Calculated properties

compound	space group	functional	remark	result
Mn$_2$AlO$_2$F$_3$	Cc	r2SCAN+U	-	largest atomic magnetic moment 4.16 μ_B; volume magnetization μ$_{0M}$ 0.00 T; energy gain of the FM state over the most stable alternative spin configuration -21 meV per magnetic atom
MnPtS$_4$	Imma	r2SCAN	-	largest atomic magnetic moment 3.04 μ_B; volume magnetization μ$_{0M}$ 0.00 T; energy gain of the FM state over the most stable alternative spin configuration -25 meV per magnetic atom
AgFeS2	Pna21	r2SCAN	-	largest atomic magnetic moment 3.39 μ_B; volume magnetization μ$_{0M}$ 0.00 T; energy gain of the FM state over the most stable alternative spin configuration -505 meV per magnetic atom
Fe$_6$CN$_3$	P1	r2SCAN	-	largest atomic magnetic moment 2.75 μ_B; volume magnetization μ$_{0M}$ 0.04 T; modulus of the electron spin polarization P(E$_F$) 2 %
Cu$_3$FeRh$_4$O$_9$	P$\bar{6}$m2	r2SCAN+U+rVV10	the magnetic order is undecided	largest atomic magnetic moment 3.62 μ_B; volume magnetization μ$_{0M}$ 0.00 T
Ba$_3$ScInN$_4$	Pmm2	r2SCAN	-	largest atomic magnetic moment 0.30 μ_B; volume magnetization μ$_{0M}$ 0.01 T; modulus of the electron spin polarization P(E$_F$) 28 %
TaFeAl$_2$	P$\bar{3}$m1	r2SCAN	-	largest atomic magnetic moment 2.83 μ_B; volume magnetization μ$_{0M}$ 0.51 T; modulus of the electron spin polarization P(E$_F$) 21 %; energy gain of the FM state over the most stable alternative spin configuration 7 meV per magnetic atom
Ca2CrTiO6	P21/c	r2SCAN+U	the magnetic order is undecided	largest atomic magnetic moment 1.70 μ_B; volume magnetization μ$_{0M}$ 0.22 T; energy gain of the FM state over the most stable alternative spin configuration 0.0 meV per magnetic atom